Simulation summary

Calculations on Ca2SbN3 (C2/m) with r2SCAN+rVV10 yield an atomic volume of 13.3 Å³/atom.
Calculations on GaNaTe2 (C2/c) with r2SCAN+rVV10 yield a crystallographic density Dx of 4.64 g/cc, an E_hull (compound itself excluded from the hull) of 25 meV per atom and a cohesive energy of 2.97 eV/atom.
With DFT (PBEsol), we obtain for IrTe2 (P-3m1) a crystallographic density Dx of 10.39 g/cc, an E_hull (compound itself excluded from the hull) of 37 meV per atom and an electronic DOS g(EF) of 0.58 per eV per atom. In the lab, it shows a density of 10.3 g/cm³ (X-ray density).
With r2SCAN+rVV10, we obtain for Ga20La21 (Cmmm) an atomic volume of 28.5 Å³/atom.
Calculations on Mg4CuO5 (P-1) with r2SCAN+U yield a shear modulus of 111 GPa and an E of 273 GPa.
With a fit to the RPA's screening (on r2SCAN's bands), we obtain for Ba5Nb2O9(O2) (C2/c) an inverse screening length μ of 1.37 Å⁻¹.
Calculations on Sr5Ir4As4Br2F4 (P4/nmm) with r2SCAN+rVV10 yield a bulk modulus K of 70 GPa.
With r2SCAN meta-GGA, we obtain for Bi3SnIn4Ni6 (R3m) a theoretical bandgap energy of 0.00 eV.
Calculations on Zr3Al2Si (Fddd) with r2SCAN meta-GGA yield an atomic volume of 19.2 Å³/atom.
With r2SCAN+rVV10, we obtain for calcium fluoride (CaF2) (Fm-3m) an elongation of the Wulff shape of 1, a Wulff shape flatness of 1, a weighted surface energy γ̄ (Wulff shape) of 0.60 J/m^2, a formation energy of a 5 nm nanoparticle of -4.219 eV/atom and an equilibrium crystal shape (ECS) sphericity Ψ of 0.85. As measured, it has a surface energy of 0.45 J/m² (298 K).
Calculations on BaBi2Ru8O24 (Cm) (scheme: MBD-FI, parts: layers) with HSE06 without dispersion (on r2SCAN+rVV10's structures) yield a HSE06 interlayer binding energy without van der Waals correction of -5.0 meV Å⁻².
With r2SCAN meta-GGA, we obtain for ReV2 (P-3m1) a formation energy from the elements of -0.38 eV/atom.
With r2SCAN meta-GGA, we obtain for alpha-gallium(III) oxide an ion-clamped dielectric constant (r²SCAN) of 4.01. In experiments on Ga2O3 (R-3c), the electronic permittivity is 3.69 (α, corundum).
With optB86b-vdW, we obtain for SrKI2F (P4/nmm) an atomic volume of 31.7 Å³/atom.
Calculations on Bi2Rh3Sc2 (P4/mmm) with r2SCAN meta-GGA yield an atomic volume of 21.1 Å³/atom.
Calculations on Sr3Cu2O6 (I4/mmm) with r2SCAN meta-GGA yield a bulk modulus K of 117 GPa.
With r2SCAN meta-GGA, we obtain for a (100) slab of CoFe7N2 (Fm-3m) an energy of oxygen adsorption with the regularized-restored SCAN (r²SCAN) functional of -1.36 eV, an energy of nitrogen adsorption with the regularized-restored SCAN (r²SCAN) functional of -1.14 eV and a r2SCAN-calculated ΔΔE_ads(N − O) of 0.22 eV.
With HSE06 hybrid DFT, we obtain for MnBi7GdGe7Te20 (Cm) a theoretical bandgap energy of 1.01 eV.
With derived from HSE06, and from the study of self-trapping (r2SCAN, with the carrier's self-interaction removed), with any spin-orbit correction, we obtain for CuNa15Si16O16N16 (P1) a theoretical separation of the self-trapped hole level from the CBM (any SOC correction included in the gap) of 1.97 eV.
With r2SCAN+rVV10, we obtain for a (104) slab of AgCuPd2 (P4/mmm) a vacuum work function of 5.01 eV.
With r2SCAN meta-GGA, we obtain for Sc2ZrCo3Si3 (Pnma) an atomic volume of 14.7 Å³/atom.
Calculations on Al2Ge5O13 (P2/m) with r2SCAN+rVV10 yield a formation energy from the elements of -2.26 eV/atom.
With r2SCAN+rVV10, we obtain for GaHgLiGeP4 (I-4) a net magnetic moment μ of 0.00 μB per atom.
With r2SCAN+rVV10, we obtain for the (001) surface of RbKSn2 (I41/acd) a surface formation energy of 0.33 J/m^2.